Q: What does DFT-r2SCAN give for Y2Au3Al4Si2 in Cmmm?
A: The elastic shear modulus is 50.8 GPa, the Young's modulus of elasticity is 132 GPa, the ν is 0.30, the density is 7.41 g/cm3, the K is 112 GPa and the universal anisotropic index is 0.23.

Task: estimate the DFT-r2SCAN result for BaPd4BiAs2 in P4/mmm.
Answer: elastic shear modulus 15.5 GPa, Young's modulus of elasticity 43.5 GPa, ν 0.40, density 8.57 g/cm3, K 72.5 GPa and universal anisotropic index 0.36